First-principles data

Task: estimate the PBEsol ΔSCF on r²SCAN+rVV10 geometries result for a surface Hf atom (bonded to 6 O, and to O of the adsorbate; 1.6 Å below the adsorbate-free surface's top heavy atom; one of 2 alike) beside the adsorbed product of the step O-H* + VO(OiPr)3 → O-VO(OiPr)2* + iPrOH on hydroxylated monoclinic HfO$_2$ ($\bar{1}$11) facet with 2.3 terminal OH and 2.3 μ-OH groups per nm² (surface coverage 0.76 nm⁻²) (remark: its lab check passed, but had no case like this; its calibration, in a metal, may not carry over; the product may have lower forms; less sure for a transition metal in a compound).
Answer: Hf 4f7/2 BE (vs. E$_{vac}$ of the adsorbate-free surface, one-point calibration to experiment) 21.10 eV

Task: estimate the RPBE//rev-vdW-DF2 result for the reaction Ru(EtCp)2* → Ru(EtCp)* + (EtCp)* on Ru(0001) precovered with 7.5 CO per nm² (1.59 nm² cell) (remark: any barrier to entering the layer is left out; DFT didn't follow the whole path).
Answer: TS energy vs. gas-phase reactant 3.08 eV